Within transition-state theory on optB88-vdW//r²SCAN+rVV10, HfCl4 adsorbed on clean, unfunctionalized surface of amorphous HfO₂ (simulation cell cross-section 1.19 nm²) (remark: not checked against measurements; one patch of a glass that a learned potential made; the adsorbed molecule has a nearly broken bond) is found to have a kB T² d ln k_des/dT for molecular desorption at 250 °C of 3.30 eV, a log10(k_des/s⁻¹) for molecular desorption at 150 °C of -22.2, a log10(k_des/s⁻¹) for molecular desorption at 250 °C of -14.6, a log10(k_des/s⁻¹) for molecular desorption at 350 °C of -9.5 and a log10(k_des/s⁻¹) for molecular desorption at 450 °C of -5.9.
Within r²SCAN+rVV10, an inhibitor layer of trimethoxy(propyl)silane (bound by Si(nPr)(OMe)3 + H* → SiC5H13O2* + CH4O) on amorphous SiO2 with 4.1 OH per nm² (1.45 nm² cell, 0.7 molecules per nm²) (remark: one patch of a glass that a learned potential made; the slab has a lower form; this layer may not form) is found to have a mean Si–O bond distance between adsorbate and surface of 1.64 Å, a mean qB of the largest adsorbed fragment of each molecule of 0.90 e and a change in the surface-normal dipole moment per cell compared with the uninhibited surface, positive if its positive end is on the vacuum side of -0.02 e Å.
Pd on Al's site in alpha-Al2O3 (space group R-3c) (net spin 1 μB at charge -2 and 0 μB at charge -3) was studied in HISS, where its generalized coordinate change ΔQ, charge states -2/-3 equals 5.81 amu^½ Å and its maximum atomic displacement between charge states -2 and -3 equals 0.53 Å.
An O atom (bonded to 4 Ga; to 3 Ga without the defect; 2.99 Å from the defect) at an O vacancy (charge 0; the missing O was bonded to 3 Ga; nearest metals Ga at 1.4 Å, Ga at 1.5 Å, Ga at 2.3 Å, Ga at 3.2 Å and Ga at 3.6 Å) in am-Ga₂O₃ was studied in LAK on r²SCAN geometries (remark: such values missed their lab check; a learned potential made the glass), where its ¹⁷O quadrupole coupling C_Q (eQV_zz/h) equals -3.00 MHz.